DFT results

SevenNet-l3i5 (machine-learned potential) predicts that substitutional sulfur on the selenium site (S(Se)) (site 2 of 2) in ordered Mg0.5Cd0.5Se0.75Te0.25 in C2 (1 in 12) has a substitution energy of -0.1 eV.